Ge3Sn4 (R3m) by PBEsol (remark: without LO-TO splitting) => top zone-centre optical mode 247 cm^-1
Pd3S2 (R32) by HISS => calculated electronic band gap 0.00 eV